At the HSE06 ΔSCF on r2SCAN geometries level, a Ga atom (with a share of the trapped electrons; neighbours O at 1.94, 1.99 and 2.13 Å; nearest metal Ga at 2.92 Å; 1.89 Å from the defect) at an O vacancy (charge 0; the missing O was bonded to 3 Ga; nearest metals Ga at 1.9 Å, Ga at 2.2 Å, Ga at 2.4 Å, Ga at 2.6 Å and Ga at 3.9 Å) in indium gallium oxide (amorphous, 1 In per 5 Ga) (remark: not checked against measurements; a learned potential made the glass) shows a gallium 2p core-level binding energy minus its mean value in the film without defects of -1.45 eV.
At the LAK ΔSCF on r2SCAN geometries level, a Ga atom (with a share of the trapped electrons; neighbours O at 1.85, 1.90 and 2.00 Å; nearest metal In at 2.61 Å; 2.61 Å from the defect) at interstitial H (charge -1; as a hydroxyl; nearest metals Ga at 2.3 Å, Ga at 2.4 Å, Ga at 2.6 Å, Ga at 2.7 Å and Ga at 2.8 Å) in amorphous phase of In-Ga-Zn-O with 1:4:1 cation stoichiometry (remark: not checked against measurements; a learned potential made the glass; metals trap two of the electrons, and in HSE06 such forms are almost never as stable as charge +1; includes a lasting rearrangement of the glass; without the cell's charged background, about 0.2 eV higher per unit of positive charge) shows a gallium 2p core-level binding energy minus its mean value in the film without defects of -0.47 eV.
At the r2SCAN ΔSCF level, a Ga atom (with a share of the trapped electrons; neighbours O at 1.86, 1.87, 2.03 and 2.28 Å; nearest metal Ga at 2.40 Å; 3.0 Å from the defect) at interstitial H (charge -1; as a hydroxyl; nearest metals Ga at 2.3 Å, Ga at 2.3 Å, Ga at 2.4 Å, Ga at 2.5 Å and Ga at 2.9 Å) in amorphous-phase Ga₂O₃ (remark: not checked against measurements; a learned potential made the glass; metals trap two of the electrons; includes a lasting rearrangement of the glass; without the cell's charged background, about 0.2 eV higher per unit of positive charge) shows a gallium 2p core-level binding energy minus its mean value in the film without defects of -0.62 eV.
At the HSE06 ΔSCF on r2SCAN geometries level, a Ga atom (with a share of the trapped electrons; neighbours O at 1.87, 1.88 and 2.03 Å; H at 1.99 Å; nearest metal Zn at 2.40 Å; 1.72 Å from the defect) at an O vacancy holding one H (charge -1; as H on metal; the missing O was bonded to 2 Ga and 1 Zn; nearest metals Ga at 1.7 Å, Ga at 2.0 Å, Zn at 2.2 Å, Ga at 3.6 Å and Ga at 3.6 Å) in gallium zinc oxide (amorphous, 1 Ga per 1 Zn) (remark: not checked against measurements; a learned potential made the glass; metals trap two of the electrons; without the cell's charged background, about 0.2 eV higher per unit of positive charge) shows a gallium 2p core-level binding energy minus its mean value in the film without defects of -0.58 eV.
At the r2SCAN ΔSCF level, a Ga atom (neighbours O at 1.85, 1.87 and 1.88 Å; H at 1.65 Å; nearest metal Zn at 2.97 Å; 1.65 Å from the defect) at an O vacancy holding two H (charge +2; as one H on metal and a hydroxyl; the missing O was bonded to 1 Ga and 3 Zn; nearest metals Ga at 1.7 Å, Zn at 2.1 Å, Zn at 2.3 Å, Zn at 2.9 Å and Ga at 3.4 Å) in gallium zinc oxide (amorphous, 1 Ga per 2 Zn) (remark: not checked against measurements; a learned potential made the glass; without the cell's charged background, about 0.2 eV higher per unit of positive charge) shows a gallium 2p core-level binding energy minus its mean value in the film without defects of 0.63 eV.
At the PBEsol ΔSCF on HSE06 geometries level, a Ga atom (bonded to 3 O at 1.82 to 1.89 Å and 1 N at 1.91 Å; bonded to the added N; 4.1 Å into the amorphous InGaZnO4 from the interface) at an O vacancy with added N (charge -1; 2.2 Å into the amorphous InGaZnO4 from the interface) in a stack of simulation model 2 of a non-crystalline SiO₂ layer over non-crystalline InGaZnO₄ (remark: atoms' shifts narrowly missed their lab check; one small model of the interface; includes a wider rearrangement of the stack) shows a ΔBE(Ga 2p) vs. the interior mean of defect-free amorphous InGaZnO₄ of -0.43 eV, a Ga 2p core-level shift in the initial-state approximation, relative to the average for atoms inside the amorphous InGaZnO₄ in the absence of the defect of -0.24 eV and a Ga 2p CLS, screening part (ref. mean line inside defect-free a-InGaZnO₄) of -0.19 eV.
At the r2SCAN ΔSCF level, a Ga atom (with a share of the trapped electrons; neighbours O at 1.85, 1.91 and 1.97 Å; nearest metal Zn at 2.51 Å; 4.21 Å from the defect) at interstitial H (charge -1; as a hydroxyl; nearest metals Ga at 2.4 Å, Ga at 2.6 Å, Zn at 2.6 Å, Ga at 2.7 Å and Zn at 2.9 Å) in gallium zinc oxide (amorphous, 5 Ga per 1 Zn) (remark: not checked against measurements; a learned potential made the glass; metals trap two of the electrons; includes a lasting rearrangement of the glass; without the cell's charged background, about 0.2 eV higher per unit of positive charge) shows a gallium 2p core-level binding energy minus its mean value in the film without defects of -0.22 eV.
At the HSE06 ΔSCF level, a Ga atom (bonded to 4 O at 1.84 to 1.90 Å; 2.0 Å from the defect's centre; 1.8 Å into the amorphous InGa3Zn2O8 from the interface) at C on O's site with added H (charge +7; 2.9 Å into the amorphous InGa3Zn2O8 from the interface) in a stack of amorphous HfO2 on amorphous InGa3Zn2O8 (remark: atoms' shifts narrowly missed their lab check; one small model of the interface; includes a wider rearrangement of the stack; an unsure alignment; atoms move off their sites) shows a Ga 2p binding energy shift with respect to the same atom without the defect of 1.64 eV.
According to PBEsol ΔSCF on r2SCAN geometries, Ag on Ga's site in zinc-blende GaAs in F-43m (charge -2, atom: Ga with 4 As at 2.40 to 2.47 Å, 4.0 Å from the defect) (remark: such values missed their lab check, which had only other elements; one k-point can split like atoms by about 0.3 eV) has a Ga 2p core-level binding energy shift from the defect-free crystal of -0.53 eV.
According to r2SCAN ΔSCF on HSE06 geometries, a Ga atom (bonded to 3 N at 1.92 to 2.01 Å and 1 O at 2.06 Å; 1.6 Å from the defect's centre; 0.7 Å into the Al0.25Ga0.75N from the interface at the metal face (0001) of Al0.25Ga0.75N) at a Ga dangling bond (backed by three N) with added F (charge 0; at the interface at the metal face (0001) of Al0.25Ga0.75N) in a stack of Al₀.₂₅Ga₀.₇₅N with SiO₂ films on its polar faces (remark: atoms' shifts narrowly missed their lab check; one small model of the interface; the passivant doesn't stay bonded at the defect; the defect has rebonded away from its first site) has a Ga 2p binding energy shift with respect to the same atom without the defect of 0.95 eV.
At the LAK ΔSCF on r2SCAN geometries level, a Ga atom (with a share of the trapped electrons; neighbours O at 1.85, 1.92 and 2.00 Å; nearest metal Ga at 2.46 Å; 3.93 Å from the defect) at interstitial H (charge -1; as a hydroxyl; nearest metals In at 2.5 Å, In at 2.5 Å, Ga at 2.5 Å, Ga at 2.6 Å and In at 2.6 Å) in indium gallium oxide (amorphous, 1 In per 2 Ga) (remark: not checked against measurements; a learned potential made the glass; metals trap two of the electrons, and in HSE06 such forms are almost never as stable as charge +1; without the cell's charged background, about 0.2 eV higher per unit of positive charge) shows a gallium 2p core-level binding energy minus its mean value in the film without defects of -0.60 eV.
At the r2SCAN ΔSCF level, a Ga atom (neighbours O at 1.79, 1.84, 1.88 and 1.90 Å; nearest metal Zn at 2.89 Å; 2.29 Å from the defect) at interstitial H (charge +1; as a hydroxyl; nearest metals Ga at 2.3 Å, Zn at 2.4 Å, Ga at 2.5 Å, Ga at 2.5 Å and Zn at 2.6 Å) in gallium zinc oxide (amorphous, 2 Ga per 1 Zn) (remark: not checked against measurements; a learned potential made the glass; without the cell's charged background, about 0.2 eV higher per unit of positive charge) shows a gallium 2p core-level binding energy minus its mean value in the film without defects of 0.22 eV.
At the r2SCAN ΔSCF level, a Ga atom (neighbours O at 1.85, 1.89, 1.89 and 1.91 Å; nearest metal Ga at 2.95 Å) in amorphous In-Ga-Zn oxide (In:Ga:Zn = 1:3:6) (defect-free, quenched sample 6) (remark: not checked against measurements; a learned potential made the glass) shows a gallium 2p core-level binding energy minus its mean value in the film without defects of 0.38 eV.
At the PBEsol ΔSCF on HSE06 geometries level, a Ga atom (bonded to 5 O at 1.86 to 2.02 Å; 2.4 Å from the defect's centre; at the interface) at an O vacancy (charge +2; 0.8 Å into the β-Ga2O3 from the interface) in a stack of a-Al₂O₃ on (-201)-oriented β-Ga₂O₃ (remark: atoms' shifts narrowly missed their lab check; one small model of the interface; the glass has partly ordered; includes a wider rearrangement of the stack) shows a total Ga 2p core-level shift referenced to the mean line of defect-free β-Ga₂O₃ of 1.01 eV, an initial-state part of the Ga 2p shift (relative to the mean line inside the β-Ga2O3 without the defect) of 0.99 eV and a final-state (screening) part of the Ga 2p shift (relative to the mean line inside the β-Ga2O3 without the defect) of 0.02 eV.
According to PBEsol ΔSCF on HSE06 geometries, a Ga atom (bonded to 1 O at 1.93 Å and 3 N at 1.94 to 1.95 Å; bonded to the added O; 1.6 Å into the Al0.25Ga0.75N from the interface at the N face (000-1) of Al0.25Ga0.75N) at an N dangling bond (backed by three Ga) with O in place of the N (charge 0; 1.2 Å into the Al0.25Ga0.75N from the interface at the N face (000-1) of Al0.25Ga0.75N) in a stack of Al2O3 on Al0.25Ga0.75N(0001) (remark: atoms' shifts narrowly missed their lab check; one small model of the interface; the glass has partly ordered) has a Ga 2p binding energy shift with respect to the same atom without the defect of 0.17 eV, an initial-state Ga 2p binding energy shift relative to the same atom in the defect-free structure of 0.07 eV and a contribution of final-state screening to the gallium 2p XPS shift compared with the same atom without the defect of 0.10 eV.
According to LAK ΔSCF on r2SCAN geometries, a Ga atom (neighbours O at 1.82, 1.83, 1.83 and 1.94 Å; nearest metal Ga at 3.00 Å; 3.17 Å from the defect) at interstitial H (charge +1; as a hydroxyl; nearest metals In at 2.5 Å, In at 2.6 Å, In at 2.7 Å, In at 2.7 Å and Ga at 3.2 Å) in amorphous In-Ga oxide (In:Ga = 2:1) (remark: not checked against measurements; a learned potential made the glass; without the cell's charged background, about 0.2 eV higher per unit of positive charge) has a gallium 2p core-level binding energy minus its mean value in the film without defects of 0.31 eV.
At the HSE06 ΔSCF on r2SCAN geometries level, a hydrogen interstitial defect paired with oxygen at the phosphorus position (Hᵢ–O_P) in zincblende GaP (charge 0, atom: Ga with 1 O at 1.99 Å and 3 P at 2.34 to 2.40 Å, 2.0 Å from the defect) (remark: such values missed their lab check, which had only other elements; one k-point can split like atoms by about 0.3 eV) shows a Ga 2p core-level binding energy shift from the defect-free crystal of 0.40 eV.
According to HSE06 ΔSCF, a Ga atom (bonded to 1 H at 1.67 Å and 3 N at 1.92 to 1.93 Å; bonded to the added H; 0.9 Å into the GaN from the interface at the Ga face (0001) of GaN) at an N vacancy with added H (charge 0; 0.9 Å into the GaN from the interface at the Ga face (0001) of GaN) in a stack of pseudomorphic Al₀.₂₅Ga₀.₇₅N/GaN(0001) (remark: atoms' shifts narrowly missed their lab check; one small model of the interface; the alloy is an ordered stand-in) has a ΔEB(Ga 2p) with respect to the mean EB inside the GaN without the defect of 0.39 eV.
At the HSE06 ΔSCF on r2SCAN geometries level, a Ga atom (with a share of the trapped electrons; neighbours O at 1.85, 1.90 and 1.92 Å; nearest metal Ga at 3.06 Å; 1.7 Å from the defect) at an O vacancy (charge 0; the missing O was bonded to 2 In and 2 Ga; nearest metals Ga at 1.7 Å, In at 2.3 Å, Ga at 2.4 Å, In at 2.5 Å and Ga at 3.5 Å) in indium gallium oxide (amorphous, 3 In per 1 Ga) (remark: not checked against measurements; a learned potential made the glass; the structure isn't a minimum in HSE06; it may ionize in a larger cell) shows a gallium 2p core-level binding energy minus its mean value in the film without defects of -1.39 eV.
According to HSE06 ΔSCF on r2SCAN geometries, a Ga atom (with a share of the trapped electrons; neighbours O at 1.92, 1.92 and 1.99 Å; nearest metal Zn at 2.44 Å; 1.73 Å from the defect) at an O vacancy holding one H (charge -1; as H on metal; the missing O was bonded to 2 In and 1 Ga; nearest metals Zn at 1.6 Å, Ga at 1.7 Å, In at 2.3 Å, In at 2.5 Å and In at 3.7 Å) in amorphous In-Ga-Zn oxide (In:Ga:Zn = 1:2:1) (remark: not checked against measurements; a learned potential made the glass; metals trap two of the electrons, and in HSE06 such forms are almost never as stable as charge +1; without the cell's charged background, about 0.2 eV higher per unit of positive charge) has a gallium 2p core-level binding energy minus its mean value in the film without defects of -0.75 eV.
According to r2SCAN ΔSCF, a Ga atom (with a share of the trapped electrons; neighbours O at 1.88, 1.93 and 2.02 Å; nearest metal Zn at 2.65 Å; 1.6 Å from the defect) at an O vacancy (charge 0; the missing O was bonded to 1 In, 1 Ga and 1 Zn; nearest metals Zn at 1.6 Å, Ga at 1.6 Å, In at 2.2 Å, Ga at 3.2 Å and Ga at 3.7 Å) in amorphous phase of In-Ga-Zn-O with 3:2:1 cation stoichiometry (remark: not checked against measurements; a learned potential made the glass) has a gallium 2p core-level binding energy minus its mean value in the film without defects of -0.46 eV.
According to LAK ΔSCF on r2SCAN geometries, a Ga atom (neighbours O at 1.93, 2.01, 2.05, 2.09 and 2.28 Å; H at 1.54 Å; nearest metal Ga at 3.02 Å; 1.54 Å from the defect) at interstitial H (charge -1; as H on metal; nearest metals Ga at 1.5 Å, Ga at 2.5 Å, Ga at 2.7 Å, In at 2.9 Å and In at 3.2 Å) in amorphous phase of In-Ga-Zn-O with 2:3:1 cation stoichiometry (remark: not checked against measurements; a learned potential made the glass; usually not the lowest form at this charge; without the cell's charged background, about 0.2 eV higher per unit of positive charge) has a gallium 2p core-level binding energy minus its mean value in the film without defects of -0.82 eV.
At the r2SCAN ΔSCF level, a metal with a share of the trapped electrons at an O vacancy holding one H (charge -1; with two electrons trapped on metals) in amorphous phase of In-Ga-Zn-O with 2:1:1 cation stoichiometry (remark: not checked against measurements; a learned potential made the glass; without the cell's charged background, about 0.2 eV higher per unit of positive charge; most sites may ionize in a larger cell; some sites aren't minima in HSE06; some sites include a lasting rearrangement of the glass; most sites are probably less stable than at charge +1) shows a Ga 2p ⟨ΔEb⟩ over 21 Ga sites (zero at the mean Ga binding energy of the film without defects) of -0.45 eV, a Ga 2p CLS (min. of 21 Ga sites, site BE minus average Ga BE in the defect-free film) of -1.08 eV, a Ga 2p core-level binding energy shift relative to the Ga average in the defect-free film (maximum over 21 sites where the atom is Ga) of 0.02 eV, a site-averaged Ga 2p CLS in 3-fold oxygen coordination (16 sites, site BE minus mean Ga BE in the defect-free film) of -0.52 eV, a site-averaged Ga 2p CLS in 4-fold oxygen coordination (3 sites, site BE minus mean Ga BE in the defect-free film) of -0.22 eV and an In 3d ⟨ΔEb⟩ over 33 In sites (zero at the mean In binding energy of the film without defects) of -0.49 eV.
According to r2SCAN ΔSCF, a Ga atom (neighbours O at 1.85, 1.86, 2.04 and 2.12 Å; H at 1.67 Å; nearest metal Ga at 3.10 Å; 1.67 Å from the defect) at an O vacancy holding two H (charge +2; as one H on metal and a hydroxyl; the missing O was bonded to 2 In and 2 Ga; nearest metals Ga at 2.0 Å, In at 2.3 Å, Ga at 2.3 Å, In at 3.0 Å and In at 3.3 Å) in indium gallium oxide (amorphous, 1 In per 1 Ga) (remark: not checked against measurements; a learned potential made the glass; without the cell's charged background, about 0.2 eV higher per unit of positive charge) has a gallium 2p core-level binding energy minus its mean value in the film without defects of 0.14 eV.